DFT results

tetragonal ZrVPb [I4/mmm] was studied in HSE06 hybrid DFT, where its volume equals 20.0 Å³/atom.

AgMnAlTe3 [Cm] was studied in r2SCAN meta-GGA (remark: not the ground state; doubtful), where its hole mass (harmonic mean over directions) equals 0.290 m_e.

rhombohedral MnTiF6 [R-3] was studied in PBEsol+SOC, where its calculated band gap equals 1.32 eV.

Within r2SCAN meta-GGA, tetragonal Li2MgGeTe4 [I-4] ((001)-plane biaxial strain: +2%) is found to have a volume of 31.9 Å³/atom.

Within r2SCAN meta-GGA, orthorhombic InAlPSb [Pmm2] is found to have a lowest optical phonon at the zone centre (negative if imaginary) of 69.63 cm⁻¹, a mean lattice thermal conductivity at 300 K of 22.91 W/(m K) and a mean lattice thermal conductivity at 300 K with a single isotope of each element of 23.14 W/(m K).

rhombohedral LaBN2 [R-3m] ((10-10)-plane biaxial strain: -1.5%) was studied in HSE06 hybrid DFT, where its calculated band gap equals 3.64 eV.

rhombohedral ordered GeS1.75Te0.25 [R3m] was studied in r2SCAN meta-GGA, where its lowest optical phonon at the zone centre (negative if imaginary) equals 58.75 cm⁻¹.

trigonal BaPbSO6 [P312] was studied in DFT-LDA, where its elastic Debye temperature equals 341.0 K.

Within GGA-PBEsol, cubic OsPdSb [F-43m] is found to have a lowest optical phonon at the zone centre (negative if imaginary) of 168.7 cm⁻¹.

Within HISS, tetragonal AgNi2Ga [P4/mmm] (in the PdNi2Ga lattice) (remark: doubtful: it relaxed to a cell whose proportions differ from the given one's by over 8%) is found to have a density of states within about 0.2 eV of the Fermi level of 0.385 states/eV per atom, a spin polarisation near the Fermi level of -32.01 % and a largest spin moment on one atom of 0.508 μB.

Within HSEsol+SOC, hexagonal ZrNbAlC [P6_3mc] is found to have a calculated band gap of 0.00 eV.

Within HSE06 hybrid DFT, cubic Sr6Pb2SO [Fm-3m] is found to have a formation energy of -1.36 eV/atom.

Within r²SCAN+D3(BJ), monoclinic ordered Hf0.5Zr0.5S2 [P2/m] ([010] axis strained uniaxially by -2%) is found to have a volume of 22.5 Å³/atom.

Within r2SCAN meta-GGA, trigonal CdHg5S4Te2 [P3m1] ([11-20] axis strained uniaxially by +1%) is found to have a calculated band gap of 0.00 eV.

monoclinic PbZn3TeSSe2 [Cm] was studied in GGA-PBEsol, where its formation energy equals -0.48 eV/atom.

RbK2NaI4 [P2/m] was studied in HSE06 hybrid DFT, where its calculated smallest direct gap equals 4.639 eV, its hole mass (harmonic mean over directions) equals 1.061 m_e, its shear modulus (Hill average) equals 6.02 GPa, its Young's modulus (Hill average) equals 15.39 GPa, its Poisson's ratio (Hill average) equals 0.279 and its longitudinal speed of sound in a polycrystal equals 2.458 km/s.

tetragonal Cs2CuAuCl6 [I4/mmm] was studied in GGA-PBEsol, where its elastic constant C33 equals 32.46 GPa, its elastic constant C44 equals 8.13 GPa, its Poisson's ratio (Hill average) equals 0.271, its longitudinal speed of sound in a polycrystal equals 2.567 km/s, its transverse speed of sound in a polycrystal equals 1.440 km/s and its elastic Debye temperature equals 158.9 K.

Within WC, monoclinic Ca4PCl5 [C2/m] ([100] axis strained uniaxially by +2%) is found to have an energy relative to the unstrained cell of 1.950 meV/atom and a uniaxial stress, positive in tension of 1.119 GPa.

Ti2CuAl5 [Cmmm] was studied in GGA-PBEsol (remark: without LO-TO splitting), where its highest zone-center phonon frequency equals 388 cm-1.

AlBN2 [P-4m2] was studied in GGA-PBEsol (remark: doubtful), where its lattice thermal conductivity along the c axis at 300 K equals 98.34 W/(m K).

Within HSE06 hybrid DFT, monoclinic K2CdBr2Cl2 [C2/m] (-2.25% biaxial strain parallel to (001), zero out-of-plane strain) is found to have a lowest optical phonon at the zone centre (negative if imaginary) of 50.81 cm⁻¹.

orthorhombic MnFe2Pb3 [Cmmm] was studied in GGA-PBEsol, where its lowest optical phonon at the zone centre (negative if imaginary) equals 58.38 cm⁻¹.

trigonal Zr2CN4 [P-3m1] was studied in GGA-PBEsol, where its elastic Debye temperature equals 383.4 K.

Within GFN1-xTB (tight binding), rhombohedral Ge3C [R3m] is found to have a volume of 18.6 Å³/atom.